Simulation summary

CH₂N surface species on ScSi(010) with Sc and Si in the topmost layer (axis lengths c < a < b); rev-vdW-DF2; shortest interfacial C–Sc bond, adsorbate C to surface Sc 2.53 Å; shortest interfacial H–Sc bond, adsorbate H to surface Sc 2.21 Å; shortest interfacial N–Sc bond, adsorbate N to surface Sc 2.17 Å; longest carbon-hydrogen bond length in the adsorbate 1.15 Å; C-N bond length of the adsorbed species 1.26 Å